Calculations on Pb4STe3 (space group R3m, No. 160) with HSE06 yield a theoretical energy band gap of 1.05 eV. With HSE12, we obtain for Al3Si (space group Pm-3m) (on the lattice of Al3Ge) a theoretical energy band gap of 0.00 eV. Calculations on F3RbTa (space group Pm-3m, No. 221) (-2.25% biaxial strain in the (001) plane, other dimensions held) with PET-OMAD-S (machine-learned potential) yield a lowest zone-centre optic mode frequency (negative when imaginary) of 89.03 cm^-1. Calculations on AcAg2LaSe4 (space group P2/m, No. 10) with DSH yield a theoretical energy band gap of 2.88 eV.